Crystal & Space group & Case & Method & Remark & Result \\
\hline
hexagonal YNiGa & P6_3/mmc, no. 194 & - & r²SCAN & - & lowest zone-centre optic mode frequency (negative when imaginary) 82.09 cm⁻¹ \\
orthorhombic ordered Hf0.5Ti0.5C & Pmmn, no. 59 & - & PBEsol & - & electron-phonon resistivity at 300 K 15.9 micro-ohm cm \\
cubic Li3PSe4 (lithium tetraselenophosphate) & P-43m, no. 215 & - & PBEsol & - & directional harmonic mean hole mass ⟨1/mh*⟩⁻¹ 1.662 mₑ; G_VRH 4.45 GPa; isotropic Young's modulus in the Voigt–Reuss–Hill (VRH) scheme 11.50 GPa; elastic stiffness coefficient c11 21.27 GPa; elastic stiffness coefficient c12 3.22 GPa \\
rhombohedral ordered SrSe0.5Te0.5 & R-3m, no. 166 & - & r²SCAN & - & lowest zone-centre optic mode frequency (negative when imaginary) 96.09 cm⁻¹; isotropic average of the lattice thermal conductivity tensor at 300 K 6.987 W/(m K); lattice thermal conductivity perpendicular to the c axis at 300 K 6.673 W/(m K); c-axis lattice thermal conductivity at 300 K 7.615 W/(m K); isotopically pure lattice thermal conductivity κ_pure at 300 K, averaged over x, y and z 7.261 W/(m K) \\
trigonal Rh3As2 & P-3m1, no. 164 & - & r²SCAN & doubtful: the cell is unstable against strain in DFT & elastic stiffness coefficient c11 159.4 GPa; elastic stiffness coefficient c12 268.3 GPa; elastic stiffness coefficient c13 139.2 GPa; elastic stiffness coefficient c33 192.8 GPa; elastic stiffness coefficient c44 -67.45 GPa \\
rhombohedral B7NSb6 & R3, no. 146 & - & r²SCAN & - & static dielectric constant ε0 12.9 \\
SrHfPd2 & P4/mmm & - & r²SCAN & - & average volume per atom 21.7 Å^3/atom \\
tetragonal yttrium disilicide & - & +3% biaxial strain in the (110) plane & optB88-vdW & - & lowest zone-centre optic mode frequency (negative when imaginary) 78.77 cm⁻¹ \\